Calculated properties

* Pt4MoTaSi6 (Pm, no. 6), As incorporated on the Si sublattice (AsSi) (site 3 of 6), 1 in 12: PBE density of states within about 0.4 eV of the Fermi level 0.244 states/eV per atom
* NbTiSi4 (F222, no. 22), neutral Si-on-Nb antisite (SiNb), 36-atom cell: PBE density of states within about 0.4 eV of the Fermi level 0.357 states/eV per atom
* GaHf2 (I4/mcm, no. 140): r²SCAN density of states within about 0.4 eV of the Fermi level 0.832 states/eV per atom
* MoNbS2Se2 (P-6m2), neutral Se-on-S antisite, 24-atom cell: vdW-DF-C09 density of states within about 0.4 eV of the Fermi level 0.400 states/eV per atom
* C15 HfZn2 (Fd-3m): PBEsol density of states within about 0.4 eV of the Fermi level 0.909 states/eV per atom
* bcc Ta: LDA density of states within about 0.4 eV of the Fermi level 1.258 states/eV per atom
* MoTiS4 (P-1, no. 2): rVV10 density of states within about 0.4 eV of the Fermi level 0.590 states/eV per atom
* In2Ag3Au3 (P2, no. 3), neutral Ag vacancy (VAg) (site 1 of 3), 32-atom cell: r²SCAN density of states within about 0.4 eV of the Fermi level 0.278 states/eV per atom